Within DFT-LDA, CoTe5 [P2/m] is found to have a volume of 27.4 Å³/atom.
Within GGA-PBEsol, L12 ZrIr3 [Pm-3m] is found to have a density of 18.24 g/cm³, a mean distance to the nearest neighbour of 2.780 Å, a lattice constant a of 3.932 Å and a mean distance from the Ir site to its 12 nearest neighbours of 2.780 Å. Measurements on ZrIr3 (Pm-3m) find a = 3.943 Å (Cu3Au type).